DD-PBE0 on HSE06 geometries run on silicon (Si), defect pair of a substitutional Al atom and a substitutional S atom, charge 0, spin 1/2, about Cs symmetry, nucleus: Si with 4 Si at 2.35 to 2.36 Å, 5.78 Å from the atom with the most spin (remark: the isotropic part lacks core polarization) finished: isotropic HFCC of ²⁹Si = -27.7 MHz, ²⁹Si anisotropic hyperfine parameter b (with A∥ = a + 2b) = -1.26 MHz